LiCu2BiS4 (I-42m) by r2SCAN meta-GGA => N(E) within ~0.4 eV of E<sub>F</sub> 0.518 states/eV per atom, maximum phonon frequency at Γ (simulation cell) 405.8 1/cm, E<sub>mix</sub> (ref. Cu<sub>3</sub>BiS<sub>4</sub> and Li<sub>3</sub>BiS<sub>4</sub>, both I-42m) 9.942 meV per atom
In<sub>3</sub>Ga<sub>2</sub>Al<sub>2</sub>Sb<sub>7</sub> (R3m, #160) by DFT (PBEsol) => volume 31.3 Å³/atom
Zn<sub>2</sub>ZrO<sub>4</sub> (Imma, #74) by r2SCAN+D3(BJ) => softest optical mode frequency at q = 0 (negative if unstable) 47.37 1/cm, mean electronic dielectric constant ε<sub>∞</sub> 4.265, long-wavelength index of refraction (isotropic average) 2.065
Pd<sub>3</sub>InC (Pm-3m, #221) by SevenNet-l3i5 (machine-learned potential) (remark: without LO-TO splitting) => maximum zone-center phonon frequency (no LO-TO splitting) 129 1/cm